First-principles data

At the r2SCAN level, a (110) slab of Zr$_4$NS (I4$_1$md) (8.4 Å slab) shows a work function of 3.06 eV.

At the PBEsol level, a (100) slab of Al$_5$Ag$_4$ (P$\bar{1}$) (4.0 Å slab) shows a density of states within about 0.2 eV of the Fermi level of 0.505 states/eV per atom.

At the MS0 level, a (11$\bar{2}$0) slab of HfTeH$_2$ (R3m) (8.9 Å slab) shows a surface energy of 0.61 J/m2.

At the HSE06 level, In$_6$P$_2$As$_3$Sb (P1) shows a computed gap between filled and empty levels of 0.115 eV.